DFT results

Mo2W2NbTa2 (space group Amm2) | DFT (r2SCAN) | volume 16.6 Å³ per atom
Cs4TlBi3 (space group Pmm2), neutral Tl vacancy, 32-atom cell | BLYP | density of states within about 0.4 eV of the Fermi level 0.513 states/eV per atom
InRuNb6 (space group Pm-3), neutral vacancy on the Ru sublattice (V_Ru), 32-atom cell | DFT (r2SCAN) | mean outward shift of the defect site's first shell of neighbours 0.039 Å | largest shift of a host atom 0.043 Å
TiS (space group P-6m2), substitutional N on the S site (N_S), 1 in 18 | DFT-PBEsol | substitution energy 1.39 eV
VHf3S4Se4 (space group Pm) | DFT (LDA) | net moment 0.09 μB per atom
Cu11ZnCa2Ge4 (space group I4/mmm) | DFT (r2SCAN) (remark: doubtful) | energy of mixing from CaCu6Ge2 and CaZn6Ge2 in the P4/mmm structure -26.82 meV/atom
GeO (space group Imm2) | DFT (LDA) | theoretical band gap 2.21 eV
InAg2Au (space group I-4m2) | MS1 | density of states within about 0.2 eV of the Fermi level 0.279 states/eV per atom | mean Fermi velocity 13.22 10⁵ m/s